First-principles data

crystal & symmetry & case & functional & result \\
\hline
InSnCu2 & P-3m1, #164 & ordered, space group P-3m1, 25% unlike pairs & DFT (PBEsol) & density of states within about 0.4 eV of the Fermi energy 0.356 states/eV per atom; energy relative to the P-3m1 ordering with 50% unlike pairs 5.040 meV/atom \\
W2MoSiC4 & P3m1, #156 & biaxially strained by -3% in the (0001) plane & HISS & density of states within about 0.4 eV of the Fermi energy 0.343 states/eV per atom \\
In2Al4N3As3 & P3m1, #156 & [0001]–[1-100] shear strain: +1.5% & DFT (PBEsol) & density of states within about 0.4 eV of the Fermi energy 0.120 states/eV per atom; strain energy per atom 0.287 meV/atom; τ_shear 0.398 GPa \\
IrWO4 & I41md & -1.6% uniaxial strain along [100] & r2SCAN meta-GGA & density of states within about 0.4 eV of the Fermi energy 0.421 states/eV per atom; axial stress under uniaxial loading (tensile positive) -5.753 GPa \\
TiOsPb & Cmcm, #63 & using the TiFePb cell parameters & r2SCAN meta-GGA & density of states within about 0.4 eV of the Fermi energy 0.558 states/eV per atom \\
GdY2Zn6Al6 & Fmmm, #69 & - & HSE06 hybrid DFT & density of states within about 0.4 eV of the Fermi energy 0.224 states/eV per atom; near-E_F spin polarization -2.77 %; maximum spin magnetic moment on a single atom 7.174 μB \\
Y6NbSe12 & R-3, #148 & - & WC & density of states within about 0.4 eV of the Fermi energy 0.494 states/eV per atom \\
Sr3Ag2Zn2P4 & P-3m1 & -2.4% biaxial strain in the (10-10) plane & DFT (PBEsol) & density of states within about 0.4 eV of the Fermi energy 0.089 states/eV per atom; strain energy per atom 10.84 meV/atom; ⟨σ_∥⟩ (tension positive) -3.374 GPa \\
Ag6AsPTe8 & Pm, #6 & - & DFT (PBEsol) & density of states within about 0.4 eV of the Fermi energy 0.304 states/eV per atom \\
LaCu7O12 & Im-3, #204 & - & revTPSS & density of states within about 0.4 eV of the Fermi energy 0.419 states/eV per atom \\
U2CoS5 & C2/c, #15 & - & DFT-LDA & density of states within about 0.4 eV of the Fermi energy 1.550 states/eV per atom; near-E_F spin polarization 53.99 %; maximum spin magnetic moment on a single atom 1.576 μB \\
YNiS3 & Pnma, #62 & biaxially strained by -3% in the (001) plane & r2SCAN meta-GGA & density of states within about 0.4 eV of the Fermi energy 0.426 states/eV per atom \\